crystal & space group & case & functional & remark & result \\
\hline
baddeleyite (zirconia) & - & Pd on the Zr site, charge -3, spin 1/2, about C1 symmetry, nucleus: Zr with 7 O at 2.06 to 2.32 Å, 2.93 Å from the atom with the most spin & DD-PBE0 on HSE06 geometries & - & net spin on the atom (in its Voronoi cell) -0.004 electrons \\
4H-silicon carbide & - & P-Ti pair (P$_{\mathrm{Si}}$–Ti$_{\mathrm{Si}}$), 4H polytype, charge 0, spin 1/2, on the quasi-cubic site of Si and the quasi-cubic site of Si, about C1 symmetry, nucleus: Si with 4 C at 1.84 to 1.91 Å, 3.02 Å from the atom with the most spin & DD-PBE0 on HSE06 geometries & - & net spin on the atom (in its Voronoi cell) 0.009 electrons \\
alpha-alumina & - & Ca-La pair (Ca$_{\mathrm{Al}}$–La$_{\mathrm{Al}}$), charge 0, spin 1/2, about C1 symmetry, nucleus: La with 10 O at 2.14 to 2.99 Å, part of the defect, 4.09 Å from the atom with the most spin & PBEsol on HSE06 geometries & - & net spin on the atom (in its Voronoi cell) 0.043 electrons \\
magnesium oxide & - & Cu on the Mg site, charge +1, spin 1, about Oh symmetry, nucleus: Cu with 6 O at 2.03 Å, part of the defect and with the most spin & HSE06 & - & net spin on the atom (in its Voronoi cell) 1.024 electrons; net s spin on the atom (in its PAW sphere) -0.009 electrons; net p spin on the atom (in its PAW sphere) -0.015 electrons; net d spin on the atom (in its PAW sphere) 1.062 electrons \\
aluminum nitride & - & Be-Sc pair (Be$_{\mathrm{Al}}$–Sc$_{\mathrm{Al}}$), charge +1, spin 1, about C1 symmetry, nucleus: Sc with 4 N at 2.02 to 2.14 Å, part of the defect, 3.77 Å from the atom with the most spin & DD-PBE0 on HSE06 geometries & - & net spin on the atom (in its Voronoi cell) 0.063 electrons \\
gallium phosphide & - & Au on the Ga site, charge -1, spin 1/2, about Cs symmetry, nucleus: Au with 4 P at 2.40 to 2.42 Å, part of the defect, 2.42 Å from the atom with the most spin & PBEsol on HSE06 geometries & - & net spin on the atom (in its Voronoi cell) 0.186 electrons \\
diamond (carbon) & - & O-S pair (O$_{\mathrm{C}}$–S$_{\mathrm{C}}$), charge +1, spin 1/2, about Cs symmetry, nucleus: C with 4 C at 1.50 to 1.56 Å, 1.5 Å from the atom with the most spin & r²SCAN on HSE06 geometries & - & net spin on the atom (in its Voronoi cell) -0.011 electrons \\
gallium nitride & - & Mn-Be pair (Mn$_{\mathrm{Ga}}$–Be$_{\mathrm{i}}$), charge +1, spin 5/2, about Cs symmetry, nucleus: Mn with 4 N at 1.97 to 2.18 Å and 1 Be at 2.28 Å, part of the defect and with the most spin & r²SCAN on HSE06 geometries & - & net spin on the atom (in its Voronoi cell) 4.421 electrons \\
monoclinic hafnium oxide & - & C-S pair (C$_{\mathrm{O}}$–S$_{\mathrm{O}}$), charge -1, spin 1/2, on the O site with 4 Hf at a mean 2.20 Å and the O site with 3 Hf at a mean 2.08 Å, about C1 symmetry, nucleus: Hf with 5 O at 2.04 to 2.35 Å, 1 C at 2.17 Å and 1 S at 2.54 Å, 2.17 Å from the atom with the most spin & PBEsol on HSE06 geometries & this charge is never the stable one & net spin on the atom (in its Voronoi cell) 0.022 electrons \\
zinc-blende SiGe & F-43m & Sn on Ge's site next to a vacancy of Si, an ordered alloy, charge 0, spin 1, about C3v symmetry, nucleus: Si with 3 Ge at 2.39 to 2.44 Å and 1 Sn at 2.70 Å, 4.31 Å from the atom with the most spin, mean of 3 alike & PBEsol on HSE06 geometries & the ground state is unsure; probably depends on the cell's size & net spin on the atom (in its Voronoi cell) 0.055 electrons \\
cubic yttrium oxide & - & Zr-vacancy pair (Zr$_{\mathrm{Y}}$–Va$_{\mathrm{O}}$), charge 0, spin 1/2, on the Y site with 6 O at a mean 2.28 Å, about C1 symmetry, nucleus: Y with 5 O at 2.22 to 2.35 Å, 3.76 Å from the atom with the most spin & PBEsol on HSE06 geometries & - & net spin on the atom (in its Voronoi cell) 0.039 electrons \\
rutile (titanium dioxide) & - & Y on the Ti site, charge 0, spin 1/2, about C1 symmetry, nucleus: Ti with 6 O at 1.83 to 2.11 Å, 2.11 Å from the atom with the most spin & r²SCAN on HSE06 geometries & - & net spin on the atom (in its Voronoi cell) -0.021 electrons \\
argutite (germanium dioxide) & - & Mo on the Ge site, charge +1, spin 1/2, about D2h symmetry, nucleus: Mo with 6 O at 1.92 to 1.94 Å, part of the defect and with the most spin & r²SCAN on HSE06 geometries & - & net spin on the atom (in its Voronoi cell) 0.810 electrons \\
diamond cubic Si & Fd-3m & Te on Si's site next to interstitial F, charge 0, spin 1/2, about C3v symmetry, nucleus: Si with 4 Si at 2.35 to 2.36 Å, 5.78 Å from the atom with the most spin, mean of 3 alike & r²SCAN on HSE06 geometries & the cell is far too small for this state; sensitive to the k-mesh & net spin on the atom (in its Voronoi cell) 0.005 electrons \\
alpha-quartz silica & P3$_{2}$21 & F-Zr pair (F$_{\mathrm{O}}$–Zr$_{\mathrm{Si}}$), charge 0, spin 1/2, about C1 symmetry, nucleus: Zr with 3 O at 1.92 to 1.95 Å and 1 F at 2.24 Å, part of the defect and with the most spin & r²SCAN on HSE06 geometries & this charge is never the stable one & net spin on the atom (in its Voronoi cell) 0.473 electrons \\
ordered Hf$_{0.5}$Zr$_{0.5}$O$_{2}$ & Pc & Sc-W pair (Sc$_{\mathrm{Hf}}$–W$_{\mathrm{Hf}}$), polar orthorhombic phase, Hf and Zr in alternate (001) planes, charge 0, spin 1/2, about C1 symmetry, nucleus: Hf with 7 O at 2.03 to 2.26 Å, 3.8 Å from the atom with the most spin & PBEsol on HSE06 geometries & - & net spin on the atom (in its Voronoi cell) 0.005 electrons \\
zircon (ZrSiO$_{4}$) & - & Al on the Si site, charge 0, spin 1/2, about Cs symmetry, nucleus: Si with 4 O at 1.62 to 1.63 Å, 3.3 Å from the atom with the most spin & HSE06 & a lower, rearranged state exists & net spin on the atom (in its Voronoi cell) -0.001 electrons \\
germanium & - & In–vacancy pair (In$_{\mathrm{Ge}}$–Va$_{\mathrm{Ge}}$), at the measured lattice, charge -2, spin 1/2, about C2h symmetry, nucleus: Ge with 4 Ge at 2.44 to 2.46 Å, 2.46 Å from the atom with the most spin, mean of 4 alike & r²SCAN on HSE06 geometries & probably depends on the cell's size; sensitive to the k-mesh & net spin on the atom (in its Voronoi cell) 0.021 electrons \\
A-type lanthanum oxide & - & F-Sr pair (F$_{\mathrm{O}}$–Sr$_{\mathrm{La}}$), charge +1, spin 1/2, on the O site with 6 La at a mean 2.73 Å, about C1 symmetry, nucleus: F with 5 La at 2.79 to 2.83 Å, 1 Sr at 2.82 Å and 6 O at 3.05 to 3.18 Å, part of the defect, 3.98 Å from the atom with the most spin & r²SCAN on HSE06 geometries & a lower, rearranged state exists & net spin on the atom (in its Voronoi cell) 0.000 electrons \\
β-Ga2O3 & C2/m & Fe on Ga's site next to Li on Ga's site, charge 0, spin 5/2, on the Ga site with 4 O at a mean 1.84 Å and the Ga site with 6 O at a mean 2.00 Å, about C1 symmetry, nucleus: Fe with 6 O at 1.73 to 2.11 Å, part of the defect and with the most spin & PBEsol on HSE06 geometries & not a gapped ground state in this method & net spin on the atom (in its Voronoi cell) 3.163 electrons \\
gallium arsenide & - & Be-vacancy pair (Be$_{\mathrm{Ga}}$–Va$_{\mathrm{As}}$), charge +1, spin 1/2, about Cs symmetry, nucleus: Ga with 4 As at 2.45 to 2.48 Å, 4.04 Å from the atom with the most spin, mean of 2 alike & HSE06 & this charge is never the stable one & net spin on the atom (in its Voronoi cell) 0.017 electrons; net s spin on the atom (in its PAW sphere) 0.004 electrons; net p spin on the atom (in its PAW sphere) 0.009 electrons; net d spin on the atom (in its PAW sphere) 0.002 electrons \\
rutile tin dioxide & P4$_{2}$/mnm & Al-Al pair (Al$_{\mathrm{Sn}}$–Al$_{\mathrm{Sn}}$), charge -1, spin 1/2, about Cs symmetry, nucleus: Sn with 6 O at 2.06 to 2.09 Å, 4.67 Å from the atom with the most spin & r²SCAN on HSE06 geometries & - & net spin on the atom (in its Voronoi cell) -0.001 electrons \\
zircon-type hafnium silicate & - & Y-H pair (Y$_{\mathrm{Hf}}$–H$_{\mathrm{i}}$), charge -1, spin 1/2, about C1 symmetry, nucleus: Y with 8 O at 2.22 to 2.41 Å and 1 H at 2.71 Å, part of the defect, 2.71 Å from the atom with the most spin & DD-PBE0 on HSE06 geometries & this charge is never the stable one & net spin on the atom (in its Voronoi cell) -0.004 electrons \\
zinc oxide & - & Pd on the Zn site, charge +1, spin 3/2, about C3v symmetry, nucleus: Pd with 4 O at 2.03 to 2.06 Å, part of the defect and with the most spin & DD-PBE0 on HSE06 geometries & - & net spin on the atom (in its Voronoi cell) 1.685 electrons \\
Si2N2O & Cmc21 & C on N's site next to C on N's site, charge -1, spin 1/2, about C1 symmetry, nucleus: Si with 1 O at 1.63 Å, 2 N at 1.73 to 1.74 Å and 1 C at 1.78 Å, 1.78 Å from the atom with the most spin & HSE06 & - & net spin on the atom (in its Voronoi cell) 0.020 electrons; net s spin on the atom (in its PAW sphere) -0.003 electrons; net p spin on the atom (in its PAW sphere) -0.003 electrons; net d spin on the atom (in its PAW sphere) 0.009 electrons \\
tetragonal strontium titanate & - & Re on the Ti site, charge +2, spin 1/2, about C1 symmetry, nucleus: Re with 6 O at 1.84 to 1.96 Å, part of the defect and with the most spin & DD-PBE0 on HSE06 geometries & some of the distortion may be the host's own & net spin on the atom (in its Voronoi cell) 0.628 electrons \\